Simulation summary

Formula, Space group, Method, Mean density of states in a window of roughly ±0.2 eV centred on E_F [states/eV per atom], Spin polarisation near the Fermi level [%], Maximum atom-resolved spin moment [μB]
CrRh2Te4, "C2/m, #12", HISS, 0.202, 84.81, 3.748